Calculated properties

Mn₅In₃O₁₄ [P31m] / PBE+U / net spin moment 0.7 Bohr magnetons per atom